A Si atom (in Cl3Si; bonded to 3 Cl, and to Ti of the surface) of the adsorbed product of the step Si2Cl6 → SiCl3* + SiCl3* (SiCl3 = trichlorosilyl) on clean (110) face of TiO2 in the rutile structure (areal coverage of 0.87 per square nanometer) was studied in HSE06 ΔSCF on r2SCAN+rVV10 geometries (remark: not checked against measurements; the product may have lower forms), where its core-level Si 2p3/2 binding-energy shift (relative to Si bonded to 3 Cl and Si in gaseous Si2Cl6) equals -2.12 eV.

the gas-phase OA reaction Rh(C2H4)2(acac) + Si2H6 ⟶ Rh(C2H4)2(SiH3)2(acac) (acac: acetylacetonate) was studied in ωB97X-D3(BJ), where its Hirshfeld charge on the Rh in the first reactant equals 0.36 e, its Si-Si distance (reacting bond in the second reactant) equals 2.33 Å, its Si-Si Mayer bond order (reacting bond in the second reactant) equals 0.95 and its Hirshfeld charge on the Si at the reaction site in the second reactant equals 0.2 e.

Within rev-vdW-DF2, SiI3CH3 on the Si-terminated (110) surface of Mo5Si3 (remark: this method missed its lab check on binding energies) is found to have a harmonic free energy of adsorption at 10 Pa (200 °C) of 0.51 eV, a harmonic free energy of adsorption at 10 Pa (300 °C) of 0.78 eV and a harmonic free energy of adsorption at 10 Pa (400 °C) of 1.05 eV.

An ordered monolayer of the carboxylic acid C9H18O2 (R-COOH → RCOO* + ½ H2, R = octyl) on bare tetragonal W2N(001), of the β-Mo2N type (5.46 molecules per nm², 1 per cell) was studied in r2SCAN+rVV10 on rev-vdW-DF2 geometries (remark: not checked against measurements; the uncoated surface has a lower, rebuilt form), where its reaction energy per molecule (from the uncoated surface and the gas, negative if favourable) equals -3.73 eV.

The reaction Si-Si + CH3OH → Si-OCH3 + H-Si of one molecule with one Si-Si bond in hydrogenated amorphous silicon carbide (SiC:H) with 42% H (modelled as Si40C44H60) (at one 2.47 Å bond picked as typical, with the attacked Si bonded to 3 C and 1 Si, and the leaving Si to 3 C and 1 Si at angles of 94°, 119° and 126° to the bond) was studied in transition-state theory on r2SCAN+rVV10 (remark: not checked against measurements; the glass is a bond-switching model; may be several orders of magnitude too high; no tunnelling or back reaction), where its log10 of the rate constant in s⁻¹ (once the molecule is beside the bond, 25 °C) equals -0.1 and its log10 of the rate per bond in s⁻¹ (in equilibrium with the gas at 1 bar, 25 °C) equals -45.0.

Within r2SCAN meta-GGA, the 102 O atoms in amorphous multicomponent oxide with In, Ga and Zn cations in a mole ratio of 1:4:1 (defect-free quenched configuration #8) (remark: not checked against measurements; a learned potential made the glass) is found to have a mean initial-state O 1s binding-energy shift (of the 14 bonded to 2 Ga and 1 Zn, relative to the mean of all) of -0.07 eV, a mean initial-state O 1s binding-energy shift (of the 25 bonded to 3 Ga, relative to the mean of all) of 0.16 eV, a mean initial-state O 1s binding-energy shift (of the 5 bonded to 3 Ga and 1 Zn, relative to the mean of all) of 0.20 eV, a mean initial-state O 1s binding-energy shift (of the 4 bonded to 2 In and 1 Ga, relative to the mean of all) of -0.10 eV, a mean initial-state O 1s binding-energy shift (of the 3 bonded to 2 In and 2 Ga, relative to the mean of all) of 0.10 eV and a mean initial-state O 1s binding-energy shift (of the 22 bonded to 1 In and 2 Ga, relative to the mean of all) of -0.09 eV.

PF3 on δ-Ni2Si(100) in the b < a < c setting, Ni-terminated, precovered with Si (15.3 nm⁻²) (simulation cell of 1.05 nm² in the surface plane) was studied in r2SCAN+rVV10//rev-vdW-DF2 (remark: the same calculation in rev-vdW-DF2 missed its lab check on clean surfaces), where its adsorption energy (negative if bound) equals -0.36 eV.

Within r2SCAN meta-GGA, an O atom (bonded to 1 In and 2 Ga; 2.87 Å from the defect) at interstitial H (charge -1; as H on metal; nearest metals Ga at 1.5 Å, In at 2.7 Å, Ga at 2.8 Å, Ga at 3.5 Å and Ga at 3.6 Å) in amorphous indium-gallium oxide (1:2 In:Ga) (remark: not checked against measurements; a learned potential made the glass; usually not the lowest form at this charge; includes a lasting rearrangement of the glass; without the cell's charged background, about 0.2 eV higher per unit of positive charge; with the core hole its sign may differ) is found to have an initial-state O 1s binding-energy shift (relative to its element's mean in the defect-free film) of -0.18 eV and an initial-state O 1s binding-energy shift (relative to the same atom without the defect) of -0.21 eV.